HSE06//r2SCAN+rVV10 gives a single Ge adatom on monolayer MoS<sub>2</sub> (remark: the same calculation in r2SCAN+rVV10 missed its lab check on barriers; functionals disagree on its spin) a hopping diffusion barrier in the easiest direction of 0.228 eV.

r²SCAN predicts that O at the Σ7 [-111] symmetric tilt boundary with a (321) boundary plane in bcc Mo (one solute atom per 0.93 nm²) (remark: only its sign was checked against measurements) has a Rice-Wang change in the work of separation per solute atom (negative if embrittling) (solute at its most stable site on either fracture surface) of -1.76 eV and a change in the work of separation per area (solute at its most stable site on either fracture surface) of -0.30 J/m².

r2SCAN+rVV10 gives an O atom (bonded to C and Hf; accepting an H bond from O; one of 4 alike) of intact adsorbed Hf(OMe)4 on hydroxylated α-cristobalite SiO<sub>2</sub>(101) (single silanols, 4.9 OH/nm²) (coverage 0.61 per nm²) a bond length O-C of 1.42 Å, a bond length O-Hf of 2.05 Å, a hydrogen-bond length from H to its acceptor (accepted from O) of 1.51 Å and a height above the adsorbate-free surface's top heavy atom of 1.1 Å.

HSE06 ΔSCF on r2SCAN+rVV10 geometries gives a surface Al atom (bonded to 5 O; 1.4 Å below the adsorbate-free surface's top heavy atom) beside the adsorbed product of the step O-H* + MoF6 → O-MoF5* + HF on hydroxylated α-Al<sub>2</sub>O<sub>3</sub>(0001) surface with 15.3 bridging OH groups per nm² (coverage 0.73 per nm²) (remark: its lab check passed, but had no case like this; the product may have lower forms) a core-level Al 2p3/2 binding-energy shift (relative to the substrate's own line) of 0.61 eV.

r2SCAN+rVV10 predicts that the reaction Si-Si + NH3 → Si-NH2 + H-Si of one molecule with one Si-Si bond in a-Si:H supercell of composition H<sub>12</sub>Si<sub>108</sub> (hydrogen atomic fraction 10%) (at one 2.36 Å bond picked as typical, with the attacked Si bonded to 4 Si, and the leaving Si to 4 Si at angles of 88°, 102° and 111° to the bond, at the transition state) (remark: a learned potential made the glass; other bonds change too; a higher saddle may lie on the way) has an imaginary wavenumber with the rest of the glass held still of 813 cm-1, a distance from the attacked Si to the leaving Si of 2.62 Å, a distance from the attacked Si to the molecule's N of 2.57 Å, a distance from the molecule's N to the transferred H of 1.67 Å and a distance from the leaving Si to the transferred H of 1.72 Å.

transition-state theory on r2SCAN+rVV10 predicts that the reaction Si-H + H2O → Si-OH + H2 of one molecule with one Si-H bond in Si-rich a-SiN:H with 13 at.% H (Si<sub>52</sub>N<sub>56</sub>H<sub>16</sub> model) (at one 1.48 Å bond picked as typical, with the attacked Si bonded to 1 H and 3 N, and the leaving H to 1 Si) (remark: not checked against measurements; the glass is a bond-switching model; no tunnelling or back reaction) has a log10 of the prefactor in s⁻¹ (including the zero-point term, 25 °C) of 13.2, a log10 of the rate constant in s⁻¹ (once the molecule is beside the bond, 400 °C) of -1.8, a log10 of the rate per bond in s⁻¹ (in equilibrium with the gas at 1 bar, 400 °C) of -4.1, a log10 of the prefactor in s⁻¹ (including the zero-point term, 400 °C) of 11.9, a log10 of the rate constant in s⁻¹ (once the molecule is beside the bond, 900 °C) of 3.6 and a log10 of the rate per bond in s⁻¹ (in equilibrium with the gas at 1 bar, 900 °C) of -0.1.

r2SCAN on HSE06 geometries predicts that a Mg-on-Ga substitution in monoclinic Ga<sub>2</sub>O<sub>3</sub> (charge +1, spin 1, on the Ga site with 6 O at a mean 2.00 Å, about C1 symmetry) has a net spin on all the Ga atoms of -0.05 electrons, a net spin on all the Mg atoms of -0.01 electrons and a net spin on all the O atoms of 2.06 electrons.

r²SCAN gives an O atom (bonded to 1 In, 1 Ga and 1 Zn; 2.49 Å from the defect) at interstitial H (charge -1; as a hydroxyl; nearest metals Zn at 2.5 Å, Ga at 2.5 Å, In at 2.8 Å, Zn at 2.8 Å and In at 3.0 Å) in In-Ga-Zn oxide (amorphous, 2:2:1 metal atomic ratio) (remark: not checked against measurements; a learned potential made the glass; metals trap two of the electrons, and in HSE06 such forms are almost never as stable as charge +1; without the cell's charged background, about 0.2 eV higher per unit of positive charge; with the core hole its sign may differ) an initial-state O 1s binding-energy shift (relative to its element's mean in the defect-free film) of -0.12 eV and an initial-state O 1s binding-energy shift (relative to the same atom without the defect) of -0.05 eV.

PBE0-D3(BJ)//ωB97X-D3(BJ) gives the gas-phase dissociative electron attachment e⁻ + cyclohexanone → C6H9O (SMILES O=C1[CH]CCCC1) + H⁻ (remark: not checked against measurements) a thermochemical threshold energy at 0 K of 3.07 eV.

rev-vdW-DF2 predicts that SiH<sub>3</sub>SiHSiH<sub>3</sub>* on mixed Ru/Si-terminated RuSi(110) (CsCl structure) (remark: a bond is so stretched that an adsorbate may be little more than its pieces; some starts fell apart, so it may be short-lived) has a shortest bond from adsorbate Si to surface Ru of 2.40 Å, a shortest bond from adsorbate Si to surface Si of 2.48 Å, a shortest bond from adsorbate H to surface Ru of 1.65 Å, a longest Si-H bond length within the adsorbate of 1.74 Å and a Si-Si bond length within the adsorbate of 2.51 Å.

r2SCAN (VASP) predicts that Al on In's site at the coherent twin boundary on (111) in InP (space group F-43m) (a rotation twin, charge 0) (remark: not checked against measurements; no larger than its uncertainty) has a change in the fault energy per 1% of sites (of the In sites, estimated for a dilute random solution) of 0.0 mJ/m².

r²SCAN gives a substitutional Pd impurity in diamond (C) (charge -1, 3 unpaired electrons) an on-site force constant of Pd (in any direction) of 38.5 eV/Å².

a collision-limit estimate on CCSD(T)//PBE0-D3(BJ) gives the gas-phase reaction CrCp(CO)2(NO) → CrCp(CO)2 + NO (remark: not checked against measurements; a large T1 diagnostic) a log10 of an upper bound on the high-pressure rate constant in s⁻¹ (200 °C) of -14.2, a log10 of an upper bound on the high-pressure rate constant in s⁻¹ (300 °C) of -8.3 and a log10 of an upper bound on the high-pressure rate constant in s⁻¹ (400 °C) of -4.1.

r2SCAN+rVV10 gives an MFM capacitor at V = 0 (film: Pca21 Hf<sub>0.5</sub>Zr<sub>0.5</sub>O<sub>2</sub> (001), both electrodes: IrO<sub>2</sub> (100) with O termination) (8 cation planes thick, ordered alloy, rutile IrO2 strained to fit the film, abrupt single-domain model, polarization counted from cubic fluorite, at the interface that the polarization points away from) (remark: not checked against measurements; the film became distorted at an interface; the film reconstructed here) an areal density of contacts from the film's O to the electrode's Ir of 7.6 per nm², a shortest length of contacts from the film's O to the electrode's Ir of 1.87 Å, a mean length of contacts from the film's O to the electrode's Ir of 1.95 Å, an areal density of contacts from the film's Zr to the electrode's O of 5.0 per nm², a shortest length of contacts from the film's Zr to the electrode's O of 2.13 Å and a mean length of contacts from the film's Zr to the electrode's O of 2.35 Å.

r2SCAN+rVV10 predicts that single-layer SnS with the SnS structure (at +4% biaxial strain, in a form with no polar shift, on the polar form's lattice) (remark: not checked against measurements) has an energy relative to the polar form of 252.01 meV per 4-atom cell.

B2GP-PLYP-D3(BJ)//ωB97X-D3(BJ) gives the electron-induced dipolar dissociation of gaseous Hf(SiCl<sub>3</sub>)Cl<sub>3</sub> into Cl⁻ and rearranged Hf(SiCl<sub>3</sub>)Cl<sub>2</sub>⁺ (remark: not checked against measurements) a thermochemical threshold energy at 0 K of 7.90 eV.